Calculated properties

| crystal | space group | functional | energy of formation [eV/atom] | lab value |
|---|---|---|---|---|
| SrTaO₂N | P2₁2₁2₁ | r2SCANh | -2.7 | - |
| ErAs | P6₃/mmc | r²SCAN | -1.7 | ErAs (NaCl structure, Fm-3m): formation enthalpy -75.6 kcal/mol |
| Sc₄Pt₇Ga₆ | Im-3m | PBE | -1.0 | - |
| SrZn2P2 | Pnma | r²SCAN | -0.8 | - |
| CsMg2Si2 | I4/mmm | r²SCAN | 0.0 | - |
| Ba₂FeH₆ | Fm-3m | r²SCAN | -0.5 | - |
| KGdSiTe₄ | Pnma | r²SCAN | -0.9 | - |
| Mo₃S₄ | P-1 | r²SCAN | -0.8 | - |
| MgIO₄(IO₃) | C2 | r²SCAN | -0.8 | - |
| Li₂SiF₆ | P2₁2₁2 | r²SCAN | -3.4 | Li2SiF6 (P321): formation enthalpy -704.4 kcal/mol (298 K) |
| Sc₄In₂TeO₁₂ | P1 | r²SCAN | -2.8 | - |
| LiEuPSe₄ | Ama2 | r2SCAN+rVV10 | -1.0 | - |